Simulation summary

We ran DFT-HSE06 on Al on Si's site next to B on Si's site in α-quartz SiO2 in P3221 (charge -1, spin 1/2, about C1 symmetry, nucleus: O with 1 Si at 1.57 Å and 1 Al at 1.70 Å, 2.84 Å from the atom with the most spin) (remark: HSE06, which gave the structure, may spread the hole too far) and found that its ¹⁷O HFC principal value Aii (lowest in magnitude) is 3.31 MHz, its ¹⁷O principal hyperfine coupling constant (middle by magnitude) is 3.35 MHz, its ¹⁷O A-tensor eigenvalue of largest magnitude is -11.1 MHz and its core contribution to the ¹⁷O Fermi contact term is 3.80 MHz.
We ran DFT-HSE06 on a nearest-neighbor C_O–Si_Hf pair in monoclinic HfO₂ (charge +1, spin 1/2, on the O site with 4 Hf at a mean 2.20 Å, about C1 symmetry, nucleus: O with 1 C at 1.44 Å and 3 Hf at 2.12 to 2.37 Å, 1.44 Å from the atom with the most spin) (remark: this charge is never the stable one) and found that its ¹⁷O HFC principal value Aii (lowest in magnitude) is 4.38 MHz, its ¹⁷O principal hyperfine coupling constant (middle by magnitude) is 6.76 MHz, its ¹⁷O A-tensor eigenvalue of largest magnitude is -51.5 MHz and its core contribution to the ¹⁷O Fermi contact term is 14.5 MHz.